DFT results

A Si dangling bond (backed by three Si, a centre of the Pb family) near the interface of structural model 2 of the Si(001)/SiO₂ interface (1.2 Å into the Si from interface 2, total charge 0, reaction: Si• + H2 → Si-H + H) was studied in r²SCAN+rVV10 (remark: one path at one site in one model; the released atom ends up bonded, not free; the same calculation in HSE06 missed its lab check), where its forward reaction barrier equals 0.45 eV, its reverse barrier equals 0.53 eV and its ΔE_rxn equals -0.08 eV.